First-principles data

Crystal, Space group, System, Method, Remark, Hole mass (harmonic mean over directions) [m_e]
MgZnO2, P3m1, "+3% biaxial strain in the (0001) plane, other dimensions held", GLLB-SC, doubtful, 0.817